Sc2InAl2N5 [R3m], R3m order with 25% unlike pairs
functional: DFT-PBEsol
energy relative to the R-3m order with 0% unlike pairs: -18.47 meV/atom